Computed values

At the PBE+D3(BJ) level, S4TaW in P-3m1 (+1.2% biaxial strain parallel to (0001)) shows a lattice constant a of 3.266 Å, a c-axis lattice parameter of 24.02 Å, a D_calc of 7.380 g/cm³, a ⟨d_NN⟩ of 2.444 Å, a shortest bond length from S to its first coordination sphere of 2.430 Å and a longest S bond length in the first coordination shell of 2.461 Å.
At the DFT (PBEsol) level, a 2D sheet of gallium telluride (GaTe) (uniaxial ε = +0.75% along the shortest lattice translation) shows a calculated minimum direct band gap of 1.921 eV.
At the DFT (PBE) level, Ca2O6ScTa in Pmm2 shows a D_calc of 4.930 g/cm³, a ⟨d_NN⟩ of 2.030 Å, a lattice constant a of 3.994 Å, a unit-cell parameter b of 8.060 Å, a c-axis lattice parameter of 4.207 Å and a mean Ca-site bond distance (CN = 6) of 2.544 Å.
According to HSE06@PBE, SSeZn2 in P3m1 (+0.75% biaxial strain parallel to (0001)) has a calculated minimum direct band gap of 2.549 eV.